First-principles data

- monoclinic Bi2VSbO8 [P2/c], 2 + 2 superlattice: DFT-HSE06 (remark: doubtful: two programs disagree under PBEsol) a 5.681 Å
- rhombohedral Ta3Nb3Te2 [R32], 1 + 1 superlattice: N12 formation enthalpy -0.17 eV per atom
- LiNbO3-type ZnTiO3 [R3c]: BEEF-vdW mean atomic volume 10.8 A^3/atom
- PbSnSe2, sheet, two layers, turned 180°, Pb over Sn: DFT-r2SCAN electronic density of states near the Fermi level (within about 0.2 eV) 0.293 states/eV per atom
- monoclinic Ta2NiRh [P2/m], 4 + 4 superlattice: MACE-MPA-0 (machine-learned potential) formation enthalpy -0.30 eV per atom
- trigonal Hg3ZnSeSTe2 [P3m1], 1 + 1 superlattice: MACE-MPA-0+D3(BJ) (machine-learned potential) formation enthalpy -0.21 eV per atom
- CdHgMg4S2Te3Se [Cm], 1 + 1 superlattice: DFT-PBEsol mean atomic volume 28.8 A^3/atom
- monoclinic SiGeS2Se2 [C2/m], 2 + 2 superlattice: r²SCAN+D3(BJ) mean interatomic distance between silicon and its 4 nearest neighbouring atoms 2.215 Å, mean interatomic distance between germanium and its 4 nearest neighbouring atoms 2.289 Å